{"compound": "delafossite silver indium oxide", "space_group": "R-3m, No. 166", "system": "at p = 16 GPa", "method": "PBEsol", "relative volume change [%]": -10.16}
{"compound": "beta-tin", "system": "at p = 2 GPa", "method": "PBEsol", "relative volume change [%]": -3.243}
{"compound": "T2-MgAl2C2", "space_group": "P-3m1, No. 164", "system": "at p = 2 GPa", "method": "PBEsol", "relative volume change [%]": -1.425}
{"compound": "Hf2Ge", "space_group": "I4/mcm, No. 140", "system": "at p = 9 GPa", "method": "PBEsol", "relative volume change [%]": -5.508}
{"compound": "Pt2Si", "space_group": "I4/mmm", "system": "at 1.5 GPa", "method": "PBEsol", "relative volume change [%]": -0.648}
{"compound": "hcp Y", "space_group": "P63/mmc", "system": "at 2 GPa", "method": "PBEsol", "relative volume change [%]": -4.450}
{"compound": "hcp Sc", "space_group": "P63/mmc", "system": "at 3 GPa", "method": "PBEsol", "relative volume change [%]": -4.674}
{"compound": "LaCu2", "space_group": "P6/mmm, No. 191", "system": "at p = 5 GPa", "method": "PBEsol", "relative volume change [%]": -5.904}